Simulation summary

| compound | space group | case | theory | result |
|---|---|---|---|---|
| tetragonal NiNbGe | P4/nmm | - | SOGGA | formation energy from the elements -0.57 eV per atom |
| rhombohedral GaPd<sub>2</sub>La | R-3m | - | DFT (LDA) | electronic density of states near the Fermi level (within about 0.2 eV) 0.544 states/eV per atom; mean Fermi speed 5.318 10⁵ m/s |
| trigonal Zn<sub>4</sub>Be<sub>2</sub>S<sub>5</sub>Se | P3m1 | - | MACE-MPA-0 (machine-learned potential) | B<sub>0</sub> 73 GPa |
| tetragonal Ba<sub>2</sub>KSbO | P4/mmm | - | DFT (PBEsol) | calculated smallest direct gap 0.209 eV |
| trigonal K<sub>5</sub>RbP<sub>2</sub> | P3m1 | (0001) biaxial strain, ε = +1.5% | hybrid DFT (HSE06) | calculated smallest direct gap 0.784 eV; strain energy per atom 1.843 meV/atom; average in-plane normal stress (+ tensile, − compressive) 0.527 GPa |
| CdHgZnTe3 | Imm2 | - | Stillinger-Weber (force field) | cell volume per atom 31.9 Å³/atom |
| tetragonal AlB<sub>3</sub>N<sub>4</sub> | P-4m2 | uniaxially strained by +3% along [110] | WC | strain energy per atom 9.051 meV/atom; σ (uniaxial, tension positive) 14.34 GPa |
| Pb3Zn2Se2Te3 | Cm | - | rev-vdW-DF2 | formation energy from the elements -0.38 eV per atom |